First-principles data

tetragonal LaC$_2$ (I4/mmm, #139), P = 2 GPa | PBE | in-plane ρ$_0$ × λ (⊥ c): 14.33 10⁻¹⁶ Ω m² | ρλ along the c-axis: 9.665 10⁻¹⁶ Ω m²
W$_2$CrN$_3$ (P$\bar{6}$m2, #187) | PBE (remark: not the ground state) | in-plane ρ$_0$ × λ (⊥ c): 10.57 10⁻¹⁶ Ω m² | ρλ along the c-axis: 9.870 10⁻¹⁶ Ω m²